Simulation summary

LaNi8PrRu2(021) (C222) was studied in DFT (r2SCAN), where its surface energy σ equals 1.89 J/m2.
The (213) surface of NaCu2SbS4 (I-4) was studied in r²SCAN+rVV10 (remark: may be polar), where its surface energy σ equals 0.46 J/m2.
Al10Fe4Ni5(120) (P4/m) was studied in DFT (r2SCAN), where its surface energy σ equals 1.94 J/m2.
As3LuZn3(0001) (P-3m1) was studied in DFT (r2SCAN), where its surface energy σ equals 0.17 J/m2.
Within DFT (r2SCAN), PtZr(110) (P4/nmm) is found to have a surface energy σ of 1.39 J/m2.
HfO6Ti2(11-2) (C2/m) was studied in r²SCAN+rVV10 (remark: perhaps lowered by a distortion), where its surface energy σ equals 1.22 J/m2.
Within DFT (r2SCAN), rock-salt SZr(100) is found to have a surface energy σ of 0.23 J/m2.
3R-AlCuO2(01-12) was studied in DFT-PBEsol, where its surface energy σ equals 1.03 J/m2.
Within r²SCAN+rVV10, Co3Sb4Ta3(310) (I-43d) (treated as non-magnetic) (remark: may be polar) is found to have a surface energy σ of 1.59 J/m2.
Within DFT (r2SCAN), BaFGdO2(101) (Imma) is found to have a surface energy σ of 0.81 J/m2.
Within r²SCAN+U+rVV10, Fe6Na5O12(001) (P-1) is found to have a surface energy σ of 0.58 J/m2.
AlInS3(10-11) (P31c) was studied in r²SCAN+rVV10, where its surface energy σ equals 0.69 J/m2.
Within DFT (r2SCAN), AgLa3S7Sn(11-22) (P6_3) is found to have a surface energy σ of 0.68 J/m2.
Ba12PdS28Zn11Zr2(110) (Fmm2) was studied in DFT (r2SCAN), where its surface energy σ equals 0.72 J/m2.
COs2SiW3(210) (Fd-3m) was studied in DFT-PBEsol, where its surface energy σ equals 3.10 J/m2.
Within DFT (r2SCAN), B9Mo2P13(11-26) (R3m) (remark: may be polar) is found to have a surface energy σ of 2.04 J/m2.